Computed values

According to r²SCAN, NbP in P6₃/mmc (remark: doubtful: it includes the strain energy of another functional's geometry) has a relative energy vs. the I41md polymorph of 427.8 meV per atom.